DFT results

Calculations on I2Se [No. 136] with HSE06@PBE yield a computed band gap of 1.62 eV.
With DFT (PBE), we obtain for ceria (CeO2) a computed band gap of 2.02 eV. As measured, it has a band gap of 3.15 eV.